First-principles data

Compound & Case & Functional & Remark & Result \\
\hline
gas-phase dissociative electron attachment e⁻ + InMe(acac) → InMe⁻ + acac & acac: acetylacetonato & PBE0-D3(BJ)//ωB97X-D3(BJ) & not checked against measurements & minimum energy thermochemically required for the reaction at 0 K 2.16 eV \\
barium-doped tetragonal Hf0.5Zr0.5O2 (space group P42/nmc) with Ba on 3.12% of its cation sites and compensating vacancies on 1.56% of its O sites & clamped to the polar phase's (001) plane at -2% biaxial strain, in its own lowest orientation, one quasi-random Zr16Hf15BaO63 cell & DFT (r2SCAN) & the same calculation in r2SCAN+rVV10 missed its lab check; the tetragonal cell is distorted, and is tetragonal only on average & ⟨ε^S⟩, static relative permittivity 33.6; out-of-plane static dielectric constant at fixed strain, with the fourfold axis along the film normal 24.3; smallest principal component of the clamped static dielectric tensor 24.3; ε_2^S (static, ε_1^S ≤ ε_2^S ≤ ε_3^S, principal values) 34.0; ε_max^S (static, largest principal value) 42.7 \\
breaking of the Si-N bond by HF2⁻(aq) in SiN_x modeled as the cluster Si(NH2)2(OH)-NH2 & 3 further explicit waters, etchant at 1 mol/L, associative path & LC-ωPBE-D3(BJ)/SMD//B3LYP-D4 & this method missed its lab check; ωB97M-V's Si-N barriers are far below those from measured etch rates & Gibbs free energy of activation ΔG‡ at 25 °C for the greatest climb from the reactants or any previously reached minimum 35.7 kJ/mol; per-bond log10 TST rate (rate in s⁻¹) for 1 M etchant at T = 25 °C 6.5 \\
La on Zr's site in a stack of orthorhombic Hf0.5Zr0.5O2 between TiN(111) electrodes with 5.6 more O per nm² & 2.9 Å from the electrode's outer plane at interface 2, at a site bonded to 6 O, 6.3×10¹³ per cm² & DFT (PBEsol) & one site in one model; the oxide holds a little charge at the Fermi level; only its sign was checked against measurements & ΔSBH for electrons (positive = increase in effective work function) 0.12 eV \\
an O vacancy with added F near the interface of amorphous Al2O3 on bixbyite In2O3(001) & 1.2 Å into the amorphous Al2O3 from interface 1 & hybrid DFT (HSE06) & one site in one model; a lower structure may be missing; not checked against measurements & reaction energy ΔE for passivation with a reservoir of F2 molecules and the Fermi level in the middle of the bixbyite In2O3 band gap (exothermic if ΔE < 0) -3.39 eV; passivation reaction energy (negative if exothermic) from HF, releasing 1/2 H2 (Fermi level at mid-gap of bixbyite In2O3) -0.49 eV \\
silicon & interstitial Zn (Zn_{i}) & DD-RSH-CAM & a lower state may be missing; a less sure level; this method missed its lab check & (2+/1+) thermodynamic transition level above the valence band edge 0.32 eV; (2+/1+) thermodynamic transition level below the conduction band edge 0.76 eV \\
zinc-doped tetragonal Hf0.5Zr0.5O2 (space group P42/nmc) with Zn on 6.25% of its cation sites and compensating vacancies on 3.12% of its O sites & stress-free, one quasi-random Hf15Zr15Zn2O62 cell & DFT (r2SCAN) & the same calculation in r2SCAN+rVV10 missed its lab check & ⟨ε^S⟩, static relative permittivity 47.9; smallest principal component of the clamped static dielectric tensor 20.1; ε_2^S (static, ε_1^S ≤ ε_2^S ≤ ε_3^S, principal values) 41.6; ε_max^S (static, largest principal value) 81.9 \\
extra Cl atom at the dangling bond of a Si atom bound to three O atoms near the interface of SiO2 on the (0001) and (000-1) faces of 4H-SiC & 4.6 Å into the amorphous SiO2 from interface 1, the Si face, (0001), of 4H-SiC against SiO2 & DFT (r2SCAN) & one site in one model; shallow levels aren't counted; a lower structure may be missing & charge state stable throughout the bandgap of 4H-SiC 0.00 e \\
hcp Ru twin boundary with twin plane (21-33) & - & DFT (r2SCAN) & - & minimum Ru-Ru distance 2.44 Å \\
one Mg atom on free-standing monolayer 1H-MoSe2 with a vacancy of one Mo and all its six Se neighbours & where it lands, in a periodic sheet of 74 atoms & r2SCAN+rVV10 & - & E_HOMO − E_vac (atom side) -5.40 eV; LUMO energy referenced to vacuum at the atom-bearing face -5.24 eV \\
amorphous InGaZnO4 & Zn atom (bonded to 4 O; 2.49 Å from the defect) at an O vacancy (charge +2; the missing O was bonded to 2 Ga and 1 Zn; nearest metals Ga at 1.6 Å, Zn at 1.9 Å, Zn at 2.5 Å, Ga at 2.8 Å and Zn at 3.1 Å) & DFT (r2SCAN) & not checked against measurements; a learned potential made the glass; includes a lasting rearrangement of the glass; without the cell's charged background, about 0.2 eV higher per unit of positive charge; with the core hole its sign may differ & initial-state Zn 1s binding energy relative to the average for zinc in the defect-free film 0.03 eV; initial-state ΔBE(Zn 1s) vs. the same atom without the defect 0.54 eV \\
B-site Mo substitutional in a freestanding hexagonal BN sheet & - & rev-vdW-DF2 & - & charge state with the lowest formation energy at midgap E_F 0.00 e \\
hydroxylated monoclinic ZrO2(-111), with 4.5 bridging OH per nm² & reaction O-H* + SiMe3(NMe2) → O-SiMe3* + HNMe2 (SiMe3(NMe2) = (dimethylamino)trimethylsilane), 1.33 nm² cell, gas at 10 Pa & transition-state theory on r2SCAN+rVV10 & not checked against measurements & Arrhenius-form activation energy for release of the gaseous product from the surface at 250 °C 0.37 eV; log10 of the product desorption prefactor in s⁻¹ (250 °C) 16.0; 250 °C desorption rate constant of the gaseous product, as log10(k/s⁻¹) 12.5 \\
gaseous GaHI2 & name: hydridodiiodogallium & PBE0-D3(BJ)//ωB97X-D3(BJ) & - & vertical IP 9.30 eV \\
an isolated pair of neutral P and Pb atoms & lowest electronic state found, head-on collision, by centre-of-mass energy & scalar-relativistic LDA & not checked against measurements & distance of closest approach at 300 eV 0.842 Å; distance of closest approach at 1000 eV 0.602 Å; distance of closest approach at 3000 eV 0.4195 Å \\
the aqueous equilibrium [ZnCl(H2O)5]⁺ + Cl⁻ ⇌ [ZnCl2(H2O)2] + 3 H2O & - & PBE0-D3(BJ)/SMD//B3LYP-D4 with 12 explicit outer waters & the same calculation in ωB97M-V/SMD missed its lab check; the method's mean absolute error on like measurements is 2.2 log units & log10 of the complex formation constant at 25 °C 4.1 \\